Task: estimate the HSE06 result for the (010) surface of Sc3Ta2NbC6 (C2/m) (4.8 Å film).
Answer: work function 3.99 eV

Q: What does r2SCAN give for Pd4NiAl5 (P4/mmm)?
A: The lattice parameter along the a axis is 3.011 Å, the c-axis lattice parameter is 15.13 Å, the density ρ is 7.494 g/cm³, the nearest-neighbor distance averaged over all atoms is 2.599 Å and the shortest interatomic distance is 2.522 Å.

Q: What does r2SCAN give for a (100) slab of Al5HfRh2 (I4/mmm, no. 139) (8.1 Å film)?
A: The work function is 4.58 eV.

Q: What does TPSS give for Pt2Co3Ni2Al7 (P2/m) (remark: doubtful: it includes the strain energy of another functional's geometry)?
A: The ΔEf is -0.70 eV/atom.